{"compound": "freestanding (001)-oriented monoclinic ZrO2 (P21/c) thin film with a thickness of 6 cation layers", "system": "2×1 supercell, non-passivated, 2 Lu_Zr and 1 V_O in each 54 Å² cell, dopants placed in the outermost cation layer", "method": "one-shot HSE06 on r2SCAN+rVV10 orbitals and geometries", "remark": "the same calculation in r2SCAN+rVV10 missed its lab check; the doped film is only metastable with the dopants in the middle", "E(Lu at site) − E(Lu at mid-film), negative if favorable [eV per Lu]": -0.375}